Calculated properties

| formula | symmetry | functional | result |
|---|---|---|---|
| HfSSe | P-3m1, No. 164 | r2SCAN+D3(BJ) | density 6.790 g/cm³; mean distance to the nearest neighbour 2.588 Å; lattice constant a 3.681 Å; lattice constant c 24.13 Å; mean distance from the Hf site to its 6 nearest neighbours 2.598 Å |
| Hf5C4As | Immm | HSE06 | density of states within about 0.2 eV of the Fermi level 0.131 states/eV per atom |